DFT results

| compound | space group | system | theory | remark | result |
|---|---|---|---|---|---|
| PbZn2Ba2 | #15 | - | DFT-r2SCAN | - | N(E) within ~0.2 eV of E_F 0.603 states/eV per atom; G_H 12.55 GPa; Young's modulus (Voigt–Reuss–Hill average) 32.85 GPa; ν (Hill average) 0.308; polycrystalline longitudinal sound velocity 2.659 km/s; transverse elastic wave velocity in the polycrystal 1.400 km/s |
| In6Mg2N | #225 | - | DFT-PBEsol | without LO-TO splitting | top zone-centre optical mode 186 cm^-1 |
| Ga2CuTe4 | #121 | initial structure Fmm2 | DFT-r2SCAN | - | a 5.757 Å; lattice parameter c 12.44 Å; crystal density 5.746 g/cm³; average nearest-neighbor distance ⟨d_NN⟩ 2.593 Å; d_min(Cu–any atom) 2.579 Å |
| C3H7NO2 | P-1 | at 1 GPa | LC-ωPBE | - | computed direct gap E_g,dir 13.45 eV |
| SnMgCs2Se4 | #121 | - | WC | - | computed bandgap energy 1.83 eV |
| Ga2Al | #139 | - | DFT-r2SCAN | - | crystal density 5.432 g/cm³; average nearest-neighbor distance ⟨d_NN⟩ 2.837 Å; average distance from the Al site to its 12 nearest neighbors 2.870 Å |
| Hf2Zr2C3N | #166 | - | rev-vdW-DF2 | - | formation energy from the elements -1.29 eV per atom |
| AuMn3Ta2 | #194 | - | DFT-PBEsol | - | crystal density 14.61 g/cm³; average nearest-neighbor distance ⟨d_NN⟩ 2.461 Å; a 4.809 Å; lattice parameter c 8.217 Å; average distance from the Ta site to its 16 nearest neighbors 2.887 Å |